Computed values

GFN1-xTB (tight binding) gives 1T-phase WSe₂ a DOS within ~0.2 eV of E_F of 0.269 states/eV per atom and a mean carrier speed at the Fermi energy of 4.898 10⁵ m/s.